Simulation summary

A surface W atom (bonded to 10 W, and to N and Ta of the adsorbate; 0.1 Å above the adsorbate-free surface's top heavy atom) beside reacted Ta(NMe2)5 (split into C8H24N4Ta (on W) and C2H6N (on W)) on clean W(110) surface (coverage 0.88 per nm²) was studied in PBEsol ΔSCF on r²SCAN+rVV10 geometries (remark: its lab check passed, but had no case like this; other products may be lower), where its W 4f7/2 binding energy (referenced to the Fermi level, calibrated to one measured line) equals 31.18 eV and its W 4f7/2 binding energy shift relative to the substrate peak equals -0.21 eV.